Computed values

Formula; Case; Theory; Result
polar o-Hf₀.₅Zr₀.₅O₂ with 3.12% of the cations replaced by Ba and 1.56% of the O sites left vacant as compensation; (111) film at -2% biaxial strain, one quasi-random Zr16Hf15BaO63 cell; r2SCAN+rVV10; "average Bader charge of Ba 1.52 e; average Bader charge of Hf 2.72 e; average Bader charge of Zr 2.68 e; average Bader charge of O -1.35 e"
polar o-HfO₂ with 3.12% of the cations replaced by Ba and 1.56% of the O sites left vacant as compensation; (001) film at -2% biaxial strain, one quasi-random Hf31BaO63 cell; r2SCAN+rVV10; "average Bader charge of Ba 1.52 e; average Bader charge of Hf 2.72 e; average Bader charge of O -1.36 e"
barium-doped ZrO₂, antipolar orthorhombic phase (Pbca), 3.12% of cation sites doped, 1.56% of oxygen sites vacant as compensation; clamped to the polar phase's (001) plane at +2% biaxial strain, in its own lowest orientation, one quasi-random Zr31BaO63 cell; r2SCAN+rVV10; "average Bader charge of Ba 1.55 e; average Bader charge of Zr 2.68 e; average Bader charge of O -1.34 e"
Ba-doped monoclinic Hf₀.₅Zr₀.₅O₂ (P21/c) with Ba on 6.25% of cation sites and charge-compensating vacancies on 3.12% of O sites; clamped to the polar phase's (111) plane at +2% biaxial strain, in its own lowest orientation, one quasi-random Hf15Zr15Ba2O62 cell; r2SCAN+rVV10; "average Bader charge of Ba 1.53 e; average Bader charge of Hf 2.71 e; average Bader charge of Zr 2.67 e; average Bader charge of O -1.35 e"